First-principles data

At the RPBE on rescaled r²SCAN geometries level, a single F atom inserted into amorphous Ti35Si22N43 (in one cell, at the highest saddle of the easiest endless path, with nearby atoms Si 1.76, Ti 1.98, N 2.30 Å away, without zero-point energy) (remark: not checked against measurements; the glass itself settled at a site, which makes this unsure; for H in metallic glasses such barriers are mostly above the measured ones; a learned potential made the glass) shows an activation energy of the diffusion coefficient of 2.02 eV.
At the r²SCAN level, a single O atom inserted into amorphous Ru70Ta30 (averaged over supercells, no ZPE correction) (remark: not checked against measurements; a most stable site has a host atom moved to another place, and a lower one may have been missed; for H in metallic glasses such barriers are mostly above the measured ones; a learned potential made the glass) shows an activation energy of the diffusion coefficient of 1.96 eV.